Formula & System & Functional & Remark & Result \\
\hline
polar Pca2₁ ZrO$_2$ containing La on 12.5% of cation sites together with compensating O-site vacancies on 3.12% of O sites & (111)-oriented film at 0% epitaxial strain, biaxial, one Zr$_{28}$La$_4$O$_{62}$ special quasirandom structure, uniform switching through the t-phase & HSE06 on r2SCAN+rVV10 geometries & not checked against measurements; the polar phase is strongly distorted; the tetragonal structure is distorted; the reversed state isn't stable & barrier to reach the tetragonal phase 8.7 meV per formula unit \\
atomic H on Cp-precovered Ir(211) (2.2 Cp/nm²) & surface cell area 1.82 nm² & r2SCAN+rVV10//rev-vdW-DF2 & the same calculation in rev-vdW-DF2 missed its lab check on clean surfaces; the clean surface's cell may differ in width & change in adsorption energy from the clean surface (positive if weaker) 0.23 eV \\